First-principles data

Formula & Space group & Method & Result \\
\hline
WPt$_{2}$ & Cmcm & r2SCAN meta-GGA & nearest neighbours (Pt–Pt) 2.73 Å; nearest neighbours (W–Pt) 2.74 Å \\
BaCu$_{2}$BS$_{4}$ & I$\bar{4}$2m & r2SCAN meta-GGA & nearest neighbours (B–S) 1.93 Å; nearest neighbours (Cu–S) 2.41 Å; nearest neighbours (Ba–S) 3.01 Å \\
Os$_{2}$OF$_{8}$ & C2/m & r2SCAN+rVV10 & nearest neighbours (Os–O) 1.80 Å; nearest neighbours (Os–F) 1.83 Å \\
ZrZnGa & P6$_{3}$/mmc & r2SCAN meta-GGA & nearest neighbours (Zn–Ga) 2.46 Å; nearest neighbours (Zr–Zn) 2.95 Å \\
BaMg4Ag2 & R-3m & r2SCAN meta-GGA & nearest neighbours (Mg–Ag) 2.74 Å; nearest neighbours (Ba–Ag) 3.74 Å \\
UFeGa$_{5}$ & P4/mmm & r2SCAN meta-GGA & nearest neighbours (Fe–Ga) 2.49 Å; nearest neighbours (Ga–Ga) 2.62 Å; nearest neighbours (U–Ga) 2.99 Å \\
Y2Cu3Ga6 & P-62m & r2SCAN meta-GGA & nearest neighbours (Cu–Ga) 2.37 Å; nearest neighbours (Y–Cu) 3.11 Å \\
PaOTe & P4/nmm & r2SCAN+rVV10 & nearest neighbours (Pa–O) 2.36 Å; nearest neighbours (Pa–Te) 3.21 Å \\
Sr$_{2}$PbMnBr$_{8}$ & P2/m & r2SCAN+U+rVV10 & nearest neighbours (Mn–Br) 2.71 Å; nearest neighbours (Pb–Br) 2.98 Å; nearest neighbours (Sr–Br) 3.00 Å \\
Pd$_{2}$Pt$_{7}$ & P$\bar{3}$1m & r2SCAN meta-GGA & nearest neighbours (Pd–Pd) 2.77 Å; nearest neighbours (Pt–Pt) 2.77 Å \\
Sr$_{2}$Ag$_{6}$Zn & P$\bar{3}$m1 & r2SCAN meta-GGA & nearest neighbours (Ag–Zn) 2.72 Å; nearest neighbours (Sr–Ag) 3.22 Å \\
Cs5Rb3F8 & R-3m & r2SCAN meta-GGA & nearest neighbours (Rb–F) 2.87 Å; nearest neighbours (Cs–F) 2.94 Å \\
Y$_{4}$Ag$_{3}$Al & Pmm2 & r2SCAN meta-GGA & nearest neighbours (Ag–Al) 2.87 Å; nearest neighbours (Ag–Ag) 2.92 Å; nearest neighbours (Y–Ag) 3.07 Å \\
LaAgAu$_{4}$Ga$_{2}$ & R$\bar{3}$m & r2SCAN meta-GGA & nearest neighbours (Au–Ga) 2.69 Å; nearest neighbours (Ag–Au) 2.81 Å; nearest neighbours (La–Au) 3.14 Å \\
Sc$_{6}$GeSb$_{2}$Te$_{3}$ & C2/m & r2SCAN meta-GGA & nearest neighbours (Sc–Ge) 2.69 Å; nearest neighbours (Sc–Sb) 2.88 Å; nearest neighbours (Sc–Te) 2.93 Å \\
K$_{3}$NaCd$_{2}$F$_{9}$ & P$\bar{3}$m1 & r2SCAN meta-GGA & nearest neighbours (Cd–F) 2.12 Å; nearest neighbours (Na–F) 2.19 Å; nearest neighbours (K–F) 2.93 Å \\
SrEuAmNbO$_{6}$ & P$\bar{1}$ & r2SCAN meta-GGA & nearest neighbours (Nb–O) 2.00 Å; nearest neighbours (Am–O) 2.31 Å; nearest neighbours (Eu–O) 2.42 Å; nearest neighbours (Sr–O) 2.48 Å \\
TiRhPtAu & I$\bar{4}$m2 & r2SCAN meta-GGA & nearest neighbours (Rh–Au) 2.77 Å; nearest neighbours (Ti–Pt) 2.77 Å; nearest neighbours (Ti–Rh) 2.77 Å \\
BaZnWF$_{7}$ & P2$_{1}$/c & r2SCAN+U & nearest neighbours (Zn–F) 1.92 Å; nearest neighbours (W–F) 2.04 Å; nearest neighbours (Ba–F) 2.64 Å \\
RaTi(PO$_{4}$)$_{2}$ & C2/m & r2SCAN meta-GGA & nearest neighbours (P–O) 1.52 Å; nearest neighbours (Ti–O) 1.89 Å; nearest neighbours (Ra–O) 2.89 Å \\
SrCa$_{12}$Zn$_{6}$ & Im$\bar{3}$ & r2SCAN meta-GGA & nearest neighbours (Zn–Zn) 2.45 Å; nearest neighbours (Ca–Zn) 2.99 Å; nearest neighbours (Sr–Ca) 3.92 Å \\
LiAu5 & Cmmm & r2SCAN meta-GGA & nearest neighbours (Li–Au) 2.81 Å; nearest neighbours (Au–Au) 2.84 Å \\
hexagonal Ca2AuZnSn2 & P-6m2 & r2SCAN meta-GGA & nearest neighbours (Au–Sn) 2.68 Å; nearest neighbours (Zn–Sn) 2.68 Å; nearest neighbours (Ca–Au) 3.31 Å \\
Sc$_{2}$ZrS$_{3}$ & P6$_{3}$/mmc & r2SCAN meta-GGA & nearest neighbours (Sc–S) 2.54 Å; nearest neighbours (Zr–S) 2.65 Å \\
Tb2Mn3Si5 & P4/mnc & r2SCAN meta-GGA & nearest neighbours (Mn–Si) 2.39 Å; nearest neighbours (Tb–Si) 2.80 Å \\
Mg2MnAu8 & C2/m & r2SCAN meta-GGA & nearest neighbours (Mg–Au) 2.80 Å; nearest neighbours (Mn–Au) 2.84 Å; nearest neighbours (Au–Au) 2.85 Å \\
KPaTiO$_{5}$ & C2/c & r2SCAN meta-GGA & nearest neighbours (Ti–O) 1.82 Å; nearest neighbours (Pa–O) 2.12 Å; nearest neighbours (K–O) 2.61 Å \\
Sr$_{2}$CaPt$_{4}$Ga$_{3}$ & P$\bar{4}$m2 & r2SCAN meta-GGA & nearest neighbours (Pt–Ga) 2.53 Å; nearest neighbours (Ca–Pt) 2.78 Å; nearest neighbours (Sr–Pt) 3.34 Å \\
NiPt5 & P-62m & r2SCAN meta-GGA & nearest neighbours (Ni–Pt) 2.72 Å; nearest neighbours (Pt–Pt) 2.72 Å \\
CsTlW$_{2}$O$_{8}$ & P$\bar{3}$m1 & r2SCAN meta-GGA & nearest neighbours (W–O) 1.74 Å; nearest neighbours (Tl–O) 2.21 Å; nearest neighbours (Cs–O) 3.25 Å \\
Fe2NiZnN & Cmmm & r2SCAN meta-GGA & nearest neighbours (Fe–N) 1.89 Å; nearest neighbours (Ni–N) 1.90 Å; nearest neighbours (Ni–Zn) 2.59 Å \\
KPaSe$_{4}$ & Cmme & r2SCAN+rVV10 & nearest neighbours (Se–Se) 2.40 Å; nearest neighbours (Pa–Se) 2.78 Å; nearest neighbours (K–Se) 3.30 Å \\